Compound; Symmetry; Functional; Result
Rb2ThCl8; C2/m; r²SCAN+rVV10; "mean Bader basin volume (Rb) 28.9 Å³; mean Bader basin volume (Th) 20.2 Å³; mean Bader basin volume (Cl) 34.4 Å³"
C28H18Eu2N4O16S2; P-1; r²SCAN+rVV10; "mean Bader basin volume (N) 13.4 Å³; mean Bader basin volume (H) 4.8 Å³; mean Bader basin volume (Eu) 14.7 Å³; mean Bader basin volume (C) 8.9 Å³; mean Bader basin volume (O) 16.1 Å³; mean Bader basin volume (S) 5.1 Å³"
L12 HfAl3; Pm-3m; DFT (r2SCAN); "mean Bader basin volume (Hf) 17.1 Å³; mean Bader basin volume (Al) 16.6 Å³"
Cs2CuCl7; I4/mmm; r²SCAN+rVV10; "mean Bader basin volume (Cs) 38.0 Å³; mean Bader basin volume (Cu) 10.2 Å³; mean Bader basin volume (Cl) 28.3 Å³"
Ag2Zn2Al; C2/c; DFT (r2SCAN); "mean Bader basin volume (Ag) 18.7 Å³; mean Bader basin volume (Zn) 14.3 Å³; mean Bader basin volume (Al) 11.7 Å³"
Ca6Ag5Sb; Immm; DFT (r2SCAN); "mean Bader basin volume (Ca) 15.1 Å³; mean Bader basin volume (Ag) 34.6 Å³; mean Bader basin volume (Sb) 43.8 Å³"
SrMnRuGe2; I-4m2; DFT (r2SCAN); "mean Bader basin volume (Sr) 18.0 Å³; mean Bader basin volume (Mn) 13.6 Å³; mean Bader basin volume (Ru) 21.0 Å³; mean Bader basin volume (Ge) 21.9 Å³"
MgWO4; Pbcn; DFT (r2SCAN); "mean Bader basin volume (Mg) 4.8 Å³; mean Bader basin volume (W) 8.9 Å³; mean Bader basin volume (O) 13.3 Å³"
Y3Mg2Cu7; R-3m; DFT (r2SCAN); "mean Bader basin volume (Y) 16.7 Å³; mean Bader basin volume (Mg) 6.3 Å³; mean Bader basin volume (Cu) 20.3 Å³"
Y2NiZnSi2; Pmm2; DFT (r2SCAN); "mean Bader basin volume (Y) 15.6 Å³; mean Bader basin volume (Ni) 18.6 Å³; mean Bader basin volume (Zn) 19.4 Å³; mean Bader basin volume (Si) 22.2 Å³"
La2CuAu2; C2/m; DFT (r2SCAN); "mean Bader basin volume (La) 23.3 Å³; mean Bader basin volume (Cu) 18.0 Å³; mean Bader basin volume (Au) 29.5 Å³"
C12H16Br2O2; P-1; r²SCAN+rVV10; "mean Bader basin volume (C) 8.9 Å³; mean Bader basin volume (H) 6.4 Å³; mean Bader basin volume (O) 15.5 Å³; mean Bader basin volume (Br) 33.4 Å³"
SrPtAu; Imma; DFT (r2SCAN); "mean Bader basin volume (Sr) 17.6 Å³; mean Bader basin volume (Pt) 23.3 Å³; mean Bader basin volume (Au) 22.5 Å³"
TlCu2Se2; I4/mmm; DFT (r2SCAN); "mean Bader basin volume (Tl) 28.5 Å³; mean Bader basin volume (Cu) 12.9 Å³; mean Bader basin volume (Se) 26.1 Å³"
Nb4Sn2CN; P-3m1; DFT (r2SCAN); "mean Bader basin volume (Nb) 14.0 Å³; mean Bader basin volume (Sn) 24.2 Å³; mean Bader basin volume (C) 11.7 Å³; mean Bader basin volume (N) 10.3 Å³"
Sc2WC3; Pbam; DFT (r2SCAN); "mean Bader basin volume (Sc) 9.6 Å³; mean Bader basin volume (W) 13.7 Å³; mean Bader basin volume (C) 12.9 Å³"
Ba4Ag3Au; Pm; DFT (r2SCAN); "mean Bader basin volume (Ba) 33.0 Å³; mean Bader basin volume (Ag) 37.3 Å³; mean Bader basin volume (Au) 39.3 Å³"
MgMnO4; C222_1; r²SCAN+U; "mean Bader basin volume (Mg) 4.7 Å³; mean Bader basin volume (Mn) 7.3 Å³; mean Bader basin volume (O) 14.9 Å³"
YAu; Pnma; DFT (r2SCAN); "mean Bader basin volume (Y) 16.2 Å³; mean Bader basin volume (Au) 31.4 Å³"
NaCaRuCl6; P-31c; r²SCAN+rVV10; "mean Bader basin volume (Na) 9.3 Å³; mean Bader basin volume (Ca) 13.1 Å³; mean Bader basin volume (Ru) 13.5 Å³; mean Bader basin volume (Cl) 30.3 Å³"
Sc3Mn2Co7; R-3m; DFT (r2SCAN); "mean Bader basin volume (Sc) 10.9 Å³; mean Bader basin volume (Mn) 13.5 Å³; mean Bader basin volume (Co) 15.1 Å³"
Sr5IrAu; C2/c; DFT (r2SCAN); "mean Bader basin volume (Sr) 33.9 Å³; mean Bader basin volume (Ir) 65.9 Å³; mean Bader basin volume (Au) 67.5 Å³"
Ba2Co2PaO6; R-3m; r²SCAN+U; "mean Bader basin volume (Ba) 25.6 Å³; mean Bader basin volume (Co) 12.8 Å³; mean Bader basin volume (Pa) 15.7 Å³; mean Bader basin volume (O) 15.3 Å³"
1T-PtS2; P-3m1; r²SCAN+rVV10; "mean Bader basin volume (Pt) 16.0 Å³; mean Bader basin volume (S) 20.0 Å³"
Gd3Au3Bi4; I-43d; r²SCAN+rVV10; "mean Bader basin volume (Gd) 18.9 Å³; mean Bader basin volume (Au) 25.9 Å³; mean Bader basin volume (Bi) 30.7 Å³"
ordered ScMg0.5Hg0.5; Fm-3m; DFT (r2SCAN); "mean Bader basin volume (Sc) 14.2 Å³; mean Bader basin volume (Mg) 16.1 Å³; mean Bader basin volume (Hg) 42.8 Å³"
Y12Ni6Au; Im-3; DFT (r2SCAN); "mean Bader basin volume (Y) 19.8 Å³; mean Bader basin volume (Ni) 25.4 Å³; mean Bader basin volume (Au) 44.3 Å³"
Ba4LuRe2O12; R-3m; DFT (r2SCAN); "mean Bader basin volume (Ba) 22.0 Å³; mean Bader basin volume (Lu) 11.3 Å³; mean Bader basin volume (Re) 8.9 Å³; mean Bader basin volume (O) 13.0 Å³"
Pt3Cu3Zn2; Pmmm; DFT (r2SCAN); "mean Bader basin volume (Pt) 17.8 Å³; mean Bader basin volume (Cu) 11.1 Å³; mean Bader basin volume (Zn) 10.3 Å³"
V3Ir2Pt; P4/mmm; DFT (r2SCAN); "mean Bader basin volume (V) 9.4 Å³; mean Bader basin volume (Ir) 18.1 Å³; mean Bader basin volume (Pt) 18.7 Å³"
C14H18CuIN4S2; C2/c; r²SCAN+rVV10; "mean Bader basin volume (N) 14.0 Å³; mean Bader basin volume (H) 6.4 Å³; mean Bader basin volume (Cu) 15.3 Å³; mean Bader basin volume (C) 8.9 Å³; mean Bader basin volume (S) 24.9 Å³; mean Bader basin volume (I) 52.3 Å³"
Zr4Co3Rh; R-3m; DFT (r2SCAN); "mean Bader basin volume (Zr) 14.2 Å³; mean Bader basin volume (Co) 18.3 Å³; mean Bader basin volume (Rh) 23.4 Å³"